First-principles data

With LDA, we obtain for ordered Al₀.₂₅Ga₀.₇₅Sb [P4̄3m] (remark: doubtful: it includes the strain energy of another functional's geometry) an energy of mixing from GaSb and AlSb in the F-43m structure of 4.270 meV/atom.